{"formula": "Zn3CrN4", "sg": "Pmn21", "xc": "r2SCAN", "calculated density [g cm⁻³]": 5.60, "energy above the lowest-energy combination of other phases [meV/atom]": -36, "cohesive energy [eV per atom]": 3.65}
{"formula": "tetragonal Co₃RuGa₄", "sg": "I4/mmm", "xc": "PBEsol", "calculated density [g cm⁻³]": 9.65, "energy above the lowest-energy combination of other phases [meV/atom]": 2, "density of states at the Fermi level [per eV per atom]": 0.32}
{"formula": "orthorhombic La₃GaO₆", "sg": "Cmc2₁", "xc": "r2SCAN", "calculated density [g cm⁻³]": 6.12, "energy above the lowest-energy combination of other phases [meV/atom]": -6, "cohesive energy [eV per atom]": 6.51}
{"formula": "rhombohedral Sc₂B₂O", "sg": "R3̄m", "xc": "r2SCAN", "calculated density [g cm⁻³]": 4.07, "energy above the lowest-energy combination of other phases [meV/atom]": -46, "cohesive energy [eV per atom]": 6.53, "density of states at the Fermi level [per eV per atom]": 0.25}
{"formula": "ScSiS3", "sg": "R-3", "xc": "r2SCAN", "calculated density [g cm⁻³]": 2.54, "energy above the lowest-energy combination of other phases [meV/atom]": 46, "cohesive energy [eV per atom]": 4.91}
{"formula": "orthorhombic LaMoO₃", "sg": "Pnma", "xc": "r2SCAN+U", "calculated density [g cm⁻³]": 6.98, "energy above the lowest-energy combination of other phases [meV/atom]": -72}
{"formula": "rhombohedral HgBS", "sg": "R3̄m", "xc": "r2SCAN+rVV10", "calculated density [g cm⁻³]": 7.71, "energy above the lowest-energy combination of other phases [meV/atom]": 47, "cohesive energy [eV per atom]": 3.65, "density of states at the Fermi level [per eV per atom]": 0.14}
{"formula": "rhombohedral SrHf(BO₃)₂", "sg": "R3̄", "xc": "r2SCAN", "calculated density [g cm⁻³]": 5.25, "energy above the lowest-energy combination of other phases [meV/atom]": -14, "cohesive energy [eV per atom]": 6.96}
{"formula": "orthorhombic Ti₃Ru₃AsP₂", "sg": "Pnma", "xc": "r2SCAN+rVV10", "calculated density [g cm⁻³]": 7.68, "energy above the lowest-energy combination of other phases [meV/atom]": 8, "cohesive energy [eV per atom]": 6.01, "density of states at the Fermi level [per eV per atom]": 0.72}
{"formula": "monoclinic Ca₅P₈", "sg": "C2/m", "xc": "r2SCAN", "calculated density [g cm⁻³]": 2.54, "energy above the lowest-energy combination of other phases [meV/atom]": -43, "cohesive energy [eV per atom]": 3.97}
{"formula": "tetragonal SrPbSeS", "sg": "P4/mmm", "xc": "r2SCAN+rVV10", "calculated density [g cm⁻³]": 5.98, "energy above the lowest-energy combination of other phases [meV/atom]": 19, "cohesive energy [eV per atom]": 4.27}
{"formula": "rhombohedral Nb₂O₃F₃", "sg": "R3̄m", "xc": "r2SCAN", "calculated density [g cm⁻³]": 3.87, "energy above the lowest-energy combination of other phases [meV/atom]": -30, "cohesive energy [eV per atom]": 6.14, "density of states at the Fermi level [per eV per atom]": 0.31}